Compound; Case; Functional; Remark; Result
RhCl(PF3)2* + Si* → Rh(PF3)2* + SiCl* on Rh(211); -; rev-vdW-DF2; "a lower path, on which other bonds change too, may exist; the barrier may be far too high, as the path may not begin at the reactant's lowest pose"; "d(Rh–Cl) at the transition state for the bond being cleaved 2.96 angstrom; Cl···Si distance in the TS geometry (bond making) 2.50 angstrom; transition-state imaginary-mode wavenumber with immobile slab atoms, sign dropped 99 1/cm; net Bader charge of the adsorbate at the transition state 0.23 e; ΔZPE‡ (forward) -0.02 eV"
the reaction RhCl3* → RhCl2* + Cl* on Si-terminated MnP-type RhSi(011) (axes b < a < c) precovered with 20.2 Rh per nm²; 1.58 nm² cell; rev-vdW-DF2; the saddle is mainly another motion than the bond's breaking; "d(Rh–Cl) at the transition state for the bond being cleaved 2.54 angstrom; transition-state imaginary-mode wavenumber with immobile slab atoms, sign dropped 21 1/cm; net Bader charge of the adsorbate at the transition state -0.88 e; ΔZPE‡ (forward) -0.01 eV"